Within DFT-HSE06, V_O defect in the interface region of a-SiO<sub>2</sub> on a-InGaZnO<sub>4</sub>, interface model 2 (3.4 Å into the amorphous InGaZnO4 from interface 2, total charge +2, reaction: H in the O vacancy + H on a nearby anion → the vacancy + H2) (remark: one path at one site in one model; more than one step, with one saddle converged; not checked against measurements) is found to have an activation energy of the forward reaction of 1.75 eV.

a threefold-coordinated Si atom bonded to two O and one Si near the interface of SiO<sub>2</sub> on Si<sub>0.75</sub>Ge<sub>0.25</sub>(110) strained to the in-plane lattice constant of Si (1.4 Å into the amorphous SiO2 from interface 1, total charge +1, reaction: Si-H + H on an anion → bare Si + H2) was studied in HISS (remark: one path at one site in one model; the same calculation in HSE06 missed its lab check), where its activation energy of the forward reaction equals 0.56 eV, its reverse barrier equals 0.41 eV and its energy of reaction (final minus initial state) equals 0.15 eV.

Si dangling bond back-bonded to two Si and one O near the SiO<sub>2</sub>/Si(001) interface (1.2 Å into the Si from interface 1, total charge 0, reaction: Si• + NH3 → Si-NH2 + H) was studied in RPBE (remark: one path at one site in one model; the released atom ends up bonded, not free; an end point may not be fully relaxed; more than one step, with one saddle converged; not checked against measurements), where its activation energy of the forward reaction equals 0.36 eV.

a vacant O site near the interface of SiO<sub>2</sub> on both polar faces of GaN (0.7 Å into the amorphous SiO2 from interface 1, the Ga face, (0001), of GaN against SiO2, total charge +1, reaction: H in the O vacancy → the vacancy + H on a nearby anion) was studied in DFT-r2SCAN (remark: one path at one site in one model; not checked against measurements), where its activation energy of the forward reaction equals 2.25 eV, its reverse barrier equals 1.58 eV and its energy of reaction (final minus initial state) equals 0.67 eV.

Within DFT-r2SCAN, oxygen vacancy (V_O) close to the interface between amorphous HfO<sub>2</sub> and amorphous In<sub>2</sub>O<sub>3</sub> (2.4 Å into the amorphous In2O3 from interface 1, total charge +2, reaction: H in the O vacancy + H on a nearby anion → the vacancy + H2) (remark: one path at one site in one model; may include a change elsewhere in the stack; the reactants have a lower arrangement; not checked against measurements) is found to have an activation energy of the forward reaction of 1.13 eV and an energy of reaction (final minus initial state) of 0.94 eV.

Within DFT-r2SCAN, a Si dangling bond with three Si back-bonds in the near-interface region of Si(001) covered by Si<sub>2</sub>N<sub>2</sub>O (1.0 Å into the Si from interface 2, total charge 0, reaction: Si-H → bare Si + H in a nearby bond) (remark: one path at one site in one model; the same calculation in HSE06 missed its lab check) is found to have an activation energy of the forward reaction of 2.35 eV, a reverse barrier of 0.53 eV and an energy of reaction (final minus initial state) of 1.82 eV.

Within RPBE, a regular Si-N bond near the interface of nitrided SiO2 on 4H-SiC(11-20) (0.8 Å into the 4H-SiC from interface 1, total charge 0, reaction: among the atoms of Si-N + H2O, a step that breaks Si-O and O-H and forms Si-O, Si-O and N-H) (remark: one path at one site in one model; a more direct path may be much lower; not checked against measurements) is found to have an activation energy of the forward reaction of 2.01 eV and a reverse barrier of 1.38 eV.

an O vacancy near the interface of amorphous HfO2 on amorphous In3GaZn2O8 (6.3 Å into the amorphous In3GaZn2O8 from interface 2, total charge +2, reaction: H in the O vacancy + H on a nearby anion → the vacancy + H2) was studied in HISS (remark: one path at one site in one model; an end point may not be fully relaxed; not checked against measurements), where its activation energy of the forward reaction equals 1.47 eV.

Within r2SCAN+rVV10, an O vacancy near the interface of orthorhombic Hf0.5Zr0.5O2(100) on amorphous SiO2 (1.8 Å into the amorphous SiO2 from interface 1, total charge 0, reaction: Si-Si + a free H atom → Si• + H-Si, or a bridge of H) (remark: one path at one site in one model; an end point may not be fully relaxed; may include a change elsewhere in the stack; more than one step, with one saddle converged; not checked against measurements) is found to have an activation energy of the forward reaction of 0.03 eV.

a Si dangling bond back-bonded to three C atoms near the Al<sub>2</sub>O<sub>3</sub>/4H-SiC(0001) interface (0.8 Å into the 4H-SiC from interface 1, the Si face, (0001), of 4H-SiC against Al2O3, total charge 0, reaction: Si• + H2 → Si-H + H) was studied in LC-ωPBE (remark: one path at one site in one model; the same calculation in HSE06 missed its lab check), where its activation energy of the forward reaction equals 0.52 eV, its reverse barrier equals 0.15 eV and its energy of reaction (final minus initial state) equals 0.37 eV.

Within DFT-r2SCAN, a dangling bond of N3≡Ga• type near the Si<sub>3</sub>N<sub>4</sub> interface with both polar faces of GaN (0.6 Å into the GaN from interface 1, the Ga face, (0001), of GaN against Si3N4, total charge 0, reaction: Ga-H + H′2 → Ga-H′ + HH′) (remark: one path at one site in one model; not checked against measurements) is found to have an activation energy of the forward reaction of 1.17 eV, a reverse barrier of 1.17 eV and an energy of reaction (final minus initial state) of 0.00 eV.

Within DFT-r2SCAN, oxygen vacancy (V_O) close to the interface between amorphous ZrO<sub>2</sub> and amorphous SiO<sub>2</sub> (5.4 Å into the amorphous SiO2 from interface 1, total charge 0, reaction: Si-Si + H2 → Si-H + H-Si) (remark: one path at one site in one model; may include a change elsewhere in the stack; not checked against measurements) is found to have an activation energy of the forward reaction of 2.36 eV, a reverse barrier of 2.27 eV and an energy of reaction (final minus initial state) of 0.10 eV.

oxygen vacancy (V_O) close to the interface between amorphous HfO<sub>2</sub> and amorphous InGaZnO<sub>4</sub> (6.3 Å into the amorphous InGaZnO4 from interface 1, total charge +2, reaction: H in the O vacancy + H on a nearby anion → the vacancy + H2) was studied in DFT-HSE06 (remark: one path at one site in one model; the H2 is bound to the site; a doubtful saddle; no saddle lies above both ends; not checked against measurements), where its activation energy of the forward reaction equals 1.62 eV.

A Si dangling bond (backed by three Si, a centre of the Pb family) near the interface of HfO<sub>2</sub>/SiO<sub>2</sub> bilayer on Si(110) (0.9 Å into the Si from interface 1, the upper (110) face of Si against SiO2, total charge 0, reaction: Si• + H2 → Si-H + H) was studied in r2SCAN+rVV10 (remark: one path at one site in one model; the released atom ends up bonded, not free; the same calculation in HSE06 missed its lab check), where its activation energy of the forward reaction equals 1.33 eV, its reverse barrier equals 0.91 eV and its energy of reaction (final minus initial state) equals 0.42 eV.

oxygen vacancy (V_O) close to the interface between amorphous Al<sub>2</sub>O<sub>3</sub> and amorphous In<sub>3</sub>GaZn<sub>2</sub>O<sub>8</sub> (1.7 Å into the amorphous In3GaZn2O8 from interface 2, total charge 0, reaction: the O vacancy + H2 → 2 H on its cations) was studied in RPBE (remark: one path at one site in one model; an end point may not be fully relaxed; not checked against measurements), where its activation energy of the forward reaction equals 1.40 eV, its reverse barrier equals 1.03 eV and its energy of reaction (final minus initial state) equals 0.36 eV.

an O vacancy near the interface of monoclinic HfO<sub>2</sub> with its (001) face on amorphous SiO<sub>2</sub> (1.5 Å into the monoclinic HfO2 from interface 1, total charge +1, reaction: H in the O vacancy → the vacancy + H on a nearby anion) was studied in HISS (remark: one path at one site in one model; not checked against measurements), where its activation energy of the forward reaction equals 2.52 eV, its reverse barrier equals 0.70 eV and its energy of reaction (final minus initial state) equals 1.82 eV.

oxygen atom at a regular site near the amorphous Al<sub>2</sub>O<sub>3</sub>/amorphous InGaZn<sub>4</sub>O<sub>7</sub> interface (1.9 Å into the amorphous Al2O3 from interface 1, total charge +1, reaction: O-H → H on another O, sought towards the channel's middle) was studied in HISS (remark: one path at one site in one model; not checked against measurements), where its activation energy of the forward reaction equals 1.77 eV.

Si dangling bond back-bonded to two Si and one O near the Al<sub>2</sub>O<sub>3</sub>/Si(001) interface (0.6 Å into the Si from interface 1, the upper (001) face of Si against Al2O3, total charge 0, reaction: Si• + H2O → Si-OH + H) was studied in HISS (remark: one path at one site in one model; the released atom ends up bonded, not free; an end point may not be fully relaxed; more than one step, with one saddle converged; the path dips below its start; not checked against measurements), where its activation energy of the forward reaction equals 0.42 eV.

an N DB with two Si back bonds near the Si<sub>3</sub>N<sub>4</sub>/(001) Si interface (1.6 Å into the amorphous Si3N4 from interface 2, total charge +1, reaction: N-H → bare N + H in a nearby bond) was studied in DFT-HSE06 (remark: one path at one site in one model; a carrier stays in the bands, so the reacting atoms have another charge; not checked against measurements), where its activation energy of the forward reaction equals 3.26 eV.

Within RPBE, a regular As-As bond near the interface of Al2O3 on As-terminated GaAs(001) (1.0 Å into the GaAs from interface 1, the upper As-terminated (001) face of GaAs against Al2O3, total charge 0, reaction: As-As + H2 → As-H + H-As) (remark: one path at one site in one model; not checked against measurements) is found to have an activation energy of the forward reaction of 1.33 eV, a reverse barrier of 0.79 eV and an energy of reaction (final minus initial state) of 0.54 eV.

Within DFT-r2SCAN, an N vacancy near the interface of Al2O3 on Al0.25Ga0.75N(0001) (1.5 Å into the Al0.25Ga0.75N from interface 1, the Ga face, (0001), of Al0.25Ga0.75N against Al2O3, total charge +2, reaction: H in the N vacancy → the vacancy + H on a nearby anion) (remark: one path at one site in one model; not checked against measurements) is found to have an activation energy of the forward reaction of 1.84 eV.

Within DFT-HSE06, a germanium dangling bond with two Si back-bonds and one Ge back-bond near the SiO<sub>2</sub>/Si<sub>0.25</sub>Ge<sub>0.75</sub>(001) interface, Si<sub>0.25</sub>Ge<sub>0.75</sub> relaxed (1.4 Å into the Si0.25Ge0.75 from interface 1, total charge 0, reaction: Ge• + H2 → Ge-H + H) (remark: one path at one site in one model; the released atom ends up bonded, not free; this method missed its lab check) is found to have an activation energy of the forward reaction of 1.39 eV, a reverse barrier of 1.15 eV and an energy of reaction (final minus initial state) of 0.24 eV.

Within RPBE, a Si dangling bond (backed by two Ge and one Si) near the interface of HfO2/SiO2 on Si0.75Ge0.25(001) strained to Si (0.6 Å into the Si0.75Ge0.25 from interface 4, the lower (001) face of Si0.75Ge0.25 against SiO2, total charge 0, reaction: Si-H + H′2 → Si-H′ + HH′) (remark: one path at one site in one model; the same calculation in HSE06 missed its lab check) is found to have an activation energy of the forward reaction of 2.44 eV, a reverse barrier of 2.43 eV and an energy of reaction (final minus initial state) of 0.00 eV.

Within HISS, oxygen atom at a regular site near the amorphous Al<sub>2</sub>O<sub>3</sub>/amorphous InGaZnO<sub>4</sub> interface (1.5 Å into the amorphous InGaZnO4 from interface 1, total charge +1, reaction: O-H → H on another O, sought towards the channel's middle) (remark: one path at one site in one model; not checked against measurements) is found to have an activation energy of the forward reaction of 0.63 eV, a reverse barrier of 0.15 eV and an energy of reaction (final minus initial state) of 0.48 eV.

Within RPBE, an As dangling bond with one As, one Ga and one In back-bond near the Al<sub>2</sub>O<sub>3</sub>/As-terminated In<sub>0.5</sub>Ga<sub>0.5</sub>As(001) interface (1.4 Å into the In0.5Ga0.5As from interface 2, the lower As-terminated (001) face of In0.5Ga0.5As against Al2O3, total charge 0, reaction: As-H → bare As + H in a nearby bond) (remark: one path at one site in one model; the bonds that change differ from those named; the reactants have a lower arrangement; not checked against measurements) is found to have an activation energy of the forward reaction of 0.44 eV and an energy of reaction (final minus initial state) of -0.78 eV.

near-interfacial V_O in Si<sub>0.5</sub>Ge<sub>0.5</sub>(001)/SiO<sub>2</sub>/HfO<sub>2</sub> (Si<sub>0.5</sub>Ge<sub>0.5</sub> pseudomorphic to Si) (0.3 Å into the Si0.5Ge0.5 from interface 1, the upper (001) face of Si0.5Ge0.5 against SiO2, total charge 0, reaction: Si-Si + H2 → Si-H + H-Si) was studied in RPBE (remark: one path at one site in one model; not checked against measurements), where its activation energy of the forward reaction equals 2.43 eV, its reverse barrier equals 1.39 eV and its energy of reaction (final minus initial state) equals 1.04 eV.

Within DFT-r2SCAN, oxygen vacancy near the Si<sub>4</sub>O<sub>5</sub>N<sub>2</sub>/Si(001) interface (4.7 Å into the amorphous Si4O5N2 from interface 1, total charge 0, reaction: among the atoms of Si-Si + a free H atom, a step that forms Si-H) (remark: one path at one site in one model; a more direct path may be much lower; the start was held apart, and is no minimum; a doubtful saddle; no saddle lies above both ends; more than one step, with one saddle converged; not checked against measurements) is found to have an activation energy of the forward reaction of 0.00 eV.

Within RPBE, an N dangling bond (backed by three Ga) near the interface of SiO2 on the polar faces of Al0.25Ga0.75N (1.0 Å into the Al0.25Ga0.75N from interface 2, the N face, (000-1), of Al0.25Ga0.75N against SiO2, total charge 0, reaction: N• + H2 → N-H + H) (remark: one path at one site in one model; not checked against measurements) is found to have an activation energy of the forward reaction of 0.28 eV, a reverse barrier of 0.69 eV and an energy of reaction (final minus initial state) of -0.41 eV.

oxygen vacancy (V_O) close to the interface between amorphous Al<sub>2</sub>O<sub>3</sub> and amorphous InGa<sub>3</sub>Zn<sub>2</sub>O<sub>8</sub> (1.1 Å into the amorphous InGa3Zn2O8 from interface 1, total charge 0, reaction: the O vacancy + H2 → 2 H on its cations) was studied in DFT-r2SCAN (remark: one path at one site in one model; not checked against measurements), where its activation energy of the forward reaction equals 0.57 eV, its reverse barrier equals 1.44 eV and its energy of reaction (final minus initial state) equals -0.86 eV.

intact Si–O bond near the amorphous La<sub>2</sub>O<sub>3</sub>/amorphous SiO<sub>2</sub> interface (2.7 Å into the amorphous SiO2 from interface 1, total charge 0, reaction: Si-O + a free H atom → Si• + H-O) was studied in RPBE (remark: one path at one site in one model; an end point may not be fully relaxed; may include a change elsewhere in the stack; more than one step, with one saddle converged; the path dips below its start; no saddle lies above both ends; not checked against measurements), where its activation energy of the forward reaction equals 0.00 eV.

the near-interface indium dangling bond (backed by two arsenic atoms and one oxygen atom) in a stack of HfO<sub>2</sub> on indium-terminated InAs(001) (0.3 Å into the InAs from interface 1, the upper cation-terminated (001) face of InAs against HfO2, total charge 0, reaction: In• + HF → In-F + H) was studied in LC-ωPBE (remark: one path at one site in one model; the start was held apart, and is no minimum; the released atom ends up bonded, not free; the path dips below its start; not checked against measurements), where its activation energy of the forward reaction equals 0.34 eV and its energy of reaction (final minus initial state) equals -0.65 eV.

Within DFT-HSE06, a Ge dangling bond back-bonded to three O atoms near the GeO<sub>2</sub>/Ge(111) interface (5.9 Å into the amorphous GeO2 from interface 2, total charge 0, reaction: Ge• + H2 → Ge-H + H) (remark: one path at one site in one model; not checked against measurements) is found to have an activation energy of the forward reaction of 1.10 eV, a reverse barrier of 0.11 eV and an energy of reaction (final minus initial state) of 0.99 eV.